DFT results

We ran rev-vdW-DF2 on adsorbed CH$_3$ on bare Rh(111) (molecular adsorption, coverage 1.01 nm⁻²) and found that its shortest bond from adsorbate C to surface Rh is 2.25 Å.